Simulation summary

- Rh [Fm-3m, No. 225], bound vacancy–boron pair, B next to 5 Rh: r2SCAN (remark: not checked against measurements) interstitial B–vacancy binding energy without zero-point correction (positive = attractive) 0.60 eV, interstitial B–vacancy binding energy including zero-point energy (positive = attractive) 0.63 eV
- WSi2 [I4/mmm, No. 139], B at a vacancy trap on the Si sublattice, B next to 5 Si and 5 W: PBEsol on rescaled r²SCAN geometries (remark: not checked against measurements) interstitial B–vacancy binding energy without zero-point correction (positive = attractive) 3.45 eV, energy released when the vacancy captures an interstitial B atom (positive if exothermic, with r²SCAN zero-point correction) 3.51 eV
- Al3Ti [I4/mmm, No. 139], B at a vacancy trap on the Al sublattice, the lowest of the inequivalent Al sites, B next to 4 Ti and 8 Al: PBEsol on rescaled r²SCAN geometries (remark: not checked against measurements) interstitial B–vacancy binding energy without zero-point correction (positive = attractive) 1.86 eV, energy released when the vacancy captures an interstitial B atom (positive if exothermic, with r²SCAN zero-point correction) 1.94 eV
- RhSi [Pnma], B trapped at a vacancy of Rh, B next to 3 Si and 2 Rh: r²SCAN+rVV10 on rescaled r²SCAN geometries (remark: not checked against measurements) interstitial B–vacancy binding energy without zero-point correction (positive = attractive) 0.57 eV, energy released when the vacancy captures an interstitial B atom (positive if exothermic, with r²SCAN zero-point correction) 0.57 eV
- Pt [Fm-3m, No. 225], bound vacancy–boron pair, B next to 5 Pt: r2SCAN (remark: not checked against measurements; run without spin, though r2SCAN would give the crystal moments) interstitial B–vacancy binding energy without zero-point correction (positive = attractive) 0.21 eV, interstitial B–vacancy binding energy including zero-point energy (positive = attractive) 0.21 eV
- NiAl [Pm-3m], B trapped at a vacancy of Ni, B next to 8 Al and 6 Ni: r2SCAN (remark: not checked against measurements) interstitial B–vacancy binding energy without zero-point correction (positive = attractive) 1.32 eV, interstitial B–vacancy binding energy including zero-point energy (positive = attractive) 1.39 eV
- AlTi [P4/mmm, No. 123], B at a vacancy trap on the Ti sublattice, B next to 4 Ti and 8 Al: PBEsol on rescaled r²SCAN geometries (remark: not checked against measurements; run without spin, though r2SCAN would give the crystal moments) interstitial B–vacancy binding energy without zero-point correction (positive = attractive) 0.35 eV
- TiN [Fm-3m, No. 225], B at a vacancy trap on the N sublattice, B next to 6 Ti: PBEsol on rescaled r²SCAN geometries (remark: not checked against measurements) interstitial B–vacancy binding energy without zero-point correction (positive = attractive) 4.75 eV, energy released when the vacancy captures an interstitial B atom (positive if exothermic, with r²SCAN zero-point correction) 4.74 eV